Relaxed structures from a DFT study of a free-standing (0001) film of 6 cation layers cut from wurtzite (P63mc) AlN; 2×2 cell, with 1 × (Cl⁻ added on the positive face and H⁺ added on the negative face) per 33 Å² cell, faces named by its polarization as cut

They can include metastable forms, forms that only their symmetry keeps from distorting, and reference structures, such as a clean host or a free molecule. Many lattices were held, and may come from another functional. Learned potentials proposed many of the starting structures, and made any amorphous part.

A film (24 Al, 1 Cl, 1 H and 24 N atoms), relaxed in r2SCAN+rVV10:
50
Lattice="6.2034 0 0 3.1017 5.3723 0 0 0 30.5" pbc="T T F"
H 1.353 0.753 6.987
N 1.519 0.875 7.992
N 6.188 3.592 8.119
Al 3.111 1.837 8.161
N 3.091 3.592 8.205
N 4.615 0.907 8.494
Al 6.212 1.873 8.587
Al 4.663 4.414 8.602
Al 7.722 4.404 8.565
Al 4.616 0.911 10.428
N 6.237 1.806 10.575
N 4.663 4.507 10.565
N 7.739 4.468 10.625
N 3.112 1.778 11.023
Al 6.2 3.593 11.113
Al 3.101 3.65 11.065
Al 1.484 0.864 11.177
Al 3.169 1.778 12.931
N 1.541 0.881 13.133
N 3.128 3.624 13.097
N 6.199 3.587 13.086
N 4.637 0.92 13.597
Al 7.768 4.426 13.625
Al 6.264 1.829 13.671
Al 4.662 4.477 13.682
Al 4.603 0.924 15.484
N 7.754 4.439 15.64
N 4.663 4.477 15.641
N 6.237 1.816 15.659
Al 1.507 0.875 16.211
N 3.133 1.777 16.166
Al 3.1 3.639 16.203
Al 6.215 3.584 16.213
Al 3.17 1.761 18.054
N 6.21 3.589 18.144
N 1.531 0.878 18.237
N 3.113 3.622 18.231
N 4.637 0.915 18.709
Al 4.682 4.468 18.736
Al 6.237 1.832 18.753
Al 7.745 4.442 18.754
Al 4.627 0.921 20.659
N 6.261 1.828 20.728
N 7.761 4.424 20.73
N 4.69 4.464 20.687
Al 1.604 0.914 20.974
Al 3.121 3.542 20.982
N 3.136 1.781 21.218
Al 6.23 3.577 21.388
Cl 6.093 3.653 23.513

A film (24 Al, 1 Cl, 1 H and 24 N atoms), relaxed in r2SCAN+rVV10:
50
Lattice="6.2034 0 0 3.1017 5.3723 0 0 0 30.5" pbc="T T F"
H 1.541 0.936 6.998
N 1.557 0.926 8.021
N 4.676 0.92 8.135
N 6.223 3.601 8.135
Al 7.739 4.52 8.107
N 3.085 3.626 8.456
Al 3.151 1.765 8.565
Al 6.179 1.84 8.57
Al 4.729 4.499 8.565
Al 3.054 3.643 10.387
N 6.225 1.813 10.541
N 3.075 1.794 10.553
N 4.665 4.55 10.553
N 7.779 4.497 11.025
Al 1.543 0.934 11.149
Al 4.652 0.986 11.058
Al 6.154 3.588 11.057
Al 7.802 4.483 12.912
N 1.544 0.933 13.088
N 4.66 0.967 13.081
N 6.174 3.589 13.081
Al 3.109 1.767 13.643
N 3.071 3.632 13.59
Al 4.705 4.532 13.643
Al 6.197 1.828 13.658
Al 3.047 3.646 15.475
N 3.097 1.786 15.641
N 6.207 1.823 15.625
N 4.682 4.534 15.641
Al 1.554 0.927 16.199
Al 4.648 0.985 16.198
Al 6.153 3.592 16.197
N 7.779 4.496 16.157
Al 7.815 4.475 18.044
N 1.549 0.93 18.132
N 4.658 0.964 18.223
N 6.176 3.593 18.223
Al 3.085 1.784 18.743
Al 6.226 1.811 18.726
N 3.079 3.629 18.698
Al 4.68 4.546 18.742
Al 3.07 3.634 20.648
N 3.102 1.766 20.718
N 6.235 1.807 20.676
N 4.704 4.541 20.718
Al 4.665 0.884 20.967
Al 6.25 3.628 20.966
N 7.782 4.495 21.207
Al 1.571 0.918 21.377
Cl 1.437 0.997 23.502

A film (24 Al, 1 Cl, 1 H and 24 N atoms), relaxed in r2SCAN+rVV10:
50
Lattice="6.2034 0 0 3.1017 5.3723 0 0 0 30.3" pbc="T T F"
H 1.561 0.903 7.024
N 1.559 0.923 8.047
Al 7.762 4.479 8.129
N 3.112 3.626 8.16
N 6.208 3.626 8.156
N 4.661 0.895 8.48
Al 3.083 1.884 8.591
Al 6.239 1.883 8.589
Al 4.661 4.468 8.595
Al 4.662 0.859 10.412
N 3.072 1.803 10.577
N 6.253 1.803 10.576
N 4.663 4.52 10.567
Al 3.161 3.572 11.084
Al 6.165 3.572 11.084
N 7.764 4.525 11.051
Al 1.561 0.906 11.17
Al 7.765 4.552 12.939
N 1.562 0.907 13.105
N 3.149 3.589 13.111
N 6.177 3.588 13.111
N 4.664 0.884 13.608
Al 3.065 1.843 13.666
Al 6.263 1.842 13.667
Al 4.664 4.494 13.682
Al 4.664 0.845 15.49
N 4.665 4.508 15.645
N 3.076 1.813 15.668
N 6.253 1.812 15.669
Al 1.563 0.915 16.248
Al 3.161 3.566 16.206
Al 6.17 3.566 16.206
N 7.767 4.524 16.166
Al 7.767 4.528 18.059
N 3.162 3.569 18.18
N 6.17 3.568 18.18
N 1.565 0.918 18.251
Al 4.666 4.468 18.747
N 4.667 0.83 18.786
Al 3.116 1.842 18.776
Al 6.218 1.842 18.776
Al 4.668 0.781 20.736
N 4.668 4.515 20.664
N 3.108 1.849 20.788
N 6.228 1.848 20.787
Al 1.566 0.939 20.914
Al 3.178 3.599 21.403
Al 6.158 3.599 21.403
N 7.77 4.463 21.447
Cl 4.67 3.304 23.276

A film (24 Al, 1 Cl, 1 H and 24 N atoms), relaxed in r2SCAN+rVV10:
50
Lattice="6.2034 0 0 3.1017 5.3723 0 0 0 30.7" pbc="T T F"
H 3.101 3.588 6.979
N 3.101 3.594 8.001
N 6.203 3.605 8.005
Al 6.203 1.84 8.164
N 1.515 0.916 8.482
N 4.687 0.916 8.482
Al 3.101 1.831 8.634
Al 4.7 4.428 8.603
Al 7.706 4.428 8.603
Al 1.514 0.902 10.522
Al 4.689 0.901 10.522
N 4.638 4.415 10.539
N 7.767 4.415 10.539
N 3.101 1.839 10.582
N 6.203 1.758 11.094
Al 3.101 3.585 11.243
Al 6.203 3.657 11.22
Al 6.202 1.736 13.037
N 3.101 3.597 13.119
N 6.202 3.633 13.111
N 1.515 0.914 13.65
N 4.686 0.914 13.65
Al 3.101 1.852 13.792
Al 4.658 4.423 13.806
Al 7.746 4.423 13.806
Al 1.504 0.924 15.674
Al 4.697 0.924 15.674
N 3.101 1.848 15.743
N 4.648 4.42 15.715
N 7.757 4.42 15.715
N 6.202 1.765 16.29
Al 3.101 3.584 16.411
Al 6.202 3.657 16.42
Al 6.202 1.727 18.228
N 3.101 3.597 18.288
N 6.202 3.631 18.313
N 1.524 0.907 18.809
N 4.677 0.907 18.809
Al 3.101 1.845 18.966
Al 4.647 4.438 18.966
Al 7.758 4.438 18.966
Al 1.497 0.938 20.863
Al 4.704 0.938 20.863
N 3.101 1.852 20.909
N 4.649 4.425 20.896
N 7.756 4.425 20.896
Al 6.202 3.546 21.311
N 6.202 1.779 21.396
Al 3.101 3.576 21.6
Cl 3.101 3.673 23.721
